DFT results

MACE-MPA-0 (machine-learned potential) predicts that Cd6SSeTe4 [Cm] (remark: without LO-TO splitting) has a top zone-centre optical mode of 266 cm-1. DFT-PBEsol predicts that NaYIn2Br6 [R3] (remark: without LO-TO splitting) has a top zone-centre optical mode of 187 cm-1. MACE-MPA-0+D3(BJ) (machine-learned potential) gives POBr3 [Pmn2_1] (remark: without LO-TO splitting) a top zone-centre optical mode of 1167 cm-1. MACE-MPA-0 (machine-learned potential) gives SnGa3Ag2Sc6 [I4mm] (remark: without LO-TO splitting) a top zone-centre optical mode of 219 cm-1. PET-OMat-S (machine-learned potential) gives Zn4PdPtScLa [Amm2] (remark: without LO-TO splitting) a top zone-centre optical mode of 194 cm-1. SevenNet-l3i5 (machine-learned potential) gives Pt6CrZr [P4/mmm] (remark: without LO-TO splitting) a top zone-centre optical mode of 226 cm-1. PET-OMat-S (machine-learned potential) predicts that HgBe2CdS4 [I-42m] (remark: without LO-TO splitting) has a top zone-centre optical mode of 524 cm-1. MACE-MPA-0 (machine-learned potential) gives HgAlNO [Pmma] (remark: without LO-TO splitting) a top zone-centre optical mode of 876 cm-1. PET-OMat-S (machine-learned potential) gives ZnHf2C [P6_3/mmc] (remark: without LO-TO splitting) a top zone-centre optical mode of 591 cm-1. PET-OMat-S (machine-learned potential) predicts that VTiCr2N4 [Cm] (remark: without LO-TO splitting) has a top zone-centre optical mode of 614 cm-1. MACE-MPA-0 (machine-learned potential) predicts that RuCs4O4 [C2/m] (remark: without LO-TO splitting) has a top zone-centre optical mode of 593 cm-1. MACE-MPA-0 (machine-learned potential) predicts that PdCu3Co4 [P-6m2] (remark: without LO-TO splitting) has a top zone-centre optical mode of 266 cm-1. PET-MAD-S 1.6 (machine-learned potential) predicts that Sn3Ti3Ta2Zr [Amm2] (remark: without LO-TO splitting) has a top zone-centre optical mode of 307 cm-1. PET-OMat-S (machine-learned potential) predicts that PtAgMo [Cmmm] (remark: without LO-TO splitting) has a top zone-centre optical mode of 208 cm-1. HISS gives PbY2C [P6_3/mmc] (remark: without LO-TO splitting) a top zone-centre optical mode of 514 cm-1. PET-OMAD-S (machine-learned potential) gives Zn3Hg2MgSe6 [Cm] (remark: without LO-TO splitting) a top zone-centre optical mode of 296 cm-1. DFT-PBEsol predicts that MoV4Ti [F-43m] (remark: without LO-TO splitting) has a top zone-centre optical mode of 395 cm-1. DFT-PBEsol gives Ga4AlSb5 [Cm] (remark: doubtful: it relaxed to a cell whose proportions differ from the given one's by over 8%; without LO-TO splitting) a top zone-centre optical mode of 322 cm-1. DFT-PBEsol predicts that 2H-NiSrO3 (remark: without LO-TO splitting) has a top zone-centre optical mode of 669 cm-1. PET-MAD-S 1.6+D3(BJ) (machine-learned potential) gives C7H7ClO4 [P-1] (at a pressure of 0.5 GPa) (remark: without LO-TO splitting) a top zone-centre optical mode of 3600 cm-1. MACE-MPA-0 (machine-learned potential) gives CuNiCo [I4mm] (remark: without LO-TO splitting) a top zone-centre optical mode of 233 cm-1. PET-OMat-S (machine-learned potential) predicts that AlInSe2 [P4/mmm] (remark: without LO-TO splitting) has a top zone-centre optical mode of 143 cm-1. MACE-MPA-0 (machine-learned potential) predicts that ZrAgP2 [P4/nmm] (remark: without LO-TO splitting) has a top zone-centre optical mode of 278 cm-1. SevenNet-l3i5 (machine-learned potential) gives Cu4CaBaO6 [P2_1/m] (remark: without LO-TO splitting) a top zone-centre optical mode of 646 cm-1. MACE-MPA-0+D3(BJ) (machine-learned potential) gives CClF3 [Cmc2_1] (at a pressure of 4 GPa) (remark: without LO-TO splitting) a top zone-centre optical mode of 1066 cm-1. MACE-MPA-0 (machine-learned potential) gives Ni4Fe3W [I4/mmm] (remark: without LO-TO splitting) a top zone-centre optical mode of 262 cm-1. GFN1-xTB (tight binding) predicts that Ga6NP4As [P3m1] (remark: without LO-TO splitting) has a top zone-centre optical mode of 414 cm-1. DFT-PBEsol gives Al3ScC3 [P6_3/mmc] (remark: without LO-TO splitting) a top zone-centre optical mode of 784 cm-1. PET-OMAD-S (machine-learned potential) predicts that Al2ZrN [Cmmm] (remark: without LO-TO splitting) has a top zone-centre optical mode of 550 cm-1. CHGNet 0.3.0 (machine-learned potential) gives PuCoC2 [Amm2] (remark: without LO-TO splitting) a top zone-centre optical mode of 1139 cm-1. HSE06+D3(BJ) predicts that Ca6SO2F6 [P-31m] (remark: without LO-TO splitting) has a top zone-centre optical mode of 415 cm-1. MACE-MPA-0 (machine-learned potential) predicts that Al4Pb [P-3m1] (remark: without LO-TO splitting) has a top zone-centre optical mode of 210 cm-1.